DFT results

tetragonal Tl2BaIn2I6 (I4/mmm, #139); r2SCAN+rVV10; density ρ 5.85 g/cc; E_coh per atom 2.88 eV per atom